Computed values

[HSE06] interstitial H near the interface of Si0.5Ge0.5 strained to Si(001), 4.2 Å deep in Si0.5Ge0.5 from interface 1, bonded to 2 Si in the +1 charge state and to 1 Si in the -1 state (remark: one site in one model; this method missed its lab check): (+1/-1) charge transition level above the VBM of Si0.5Ge0.5 = 0.25 eV, (+1/-1) charge transition level below the CBM of Si0.5Ge0.5 = 0.48 eV, +1/-1 trap level above the silicon valence band edge = 0.77 eV, (+1/-1) charge transition level below the CBM of Si = 0.36 eV
[TASK] near-interface V_O, SiO2 on Si-strained Si0.5Ge0.5(001), d = 2.7 Å from interface 1 into a-SiO2, local coordination 2 × Si (remark: one site in one model; one charge is only metastable; not converged with the cell's size; the same calculation in HSE06 missed its lab check): (+2/+1) charge transition level above the VBM of Si0.5Ge0.5 = -1.24 eV, (+2/0) charge transition level above the VBM of Si0.5Ge0.5 = -2.34 eV